First-principles data

* amorphous InGaZnO₄, In atom (with a share of the trapped electrons; neighbours O at 2.18, 2.19, 2.33, 2.35 and 2.49 Å; nearest metal In at 2.94 Å; 5.32 Å from the defect) at interstitial H (charge -1; as a hydroxyl; nearest metals Zn at 2.3 Å, Ga at 2.4 Å, Zn at 2.6 Å, Ga at 2.7 Å and Zn at 2.7 Å): r2SCAN ΔSCF (remark: not checked against measurements; a learned potential made the glass; the structure isn't a minimum in HSE06; it may ionize in a larger cell; metals trap two of the electrons, and in HSE06 such forms are almost never as stable as charge +1; includes a lasting rearrangement of the glass; without the cell's charged background, about 0.2 eV higher per unit of positive charge) core-level In 3d binding-energy shift (relative to its element's mean in the defect-free film) -0.50 eV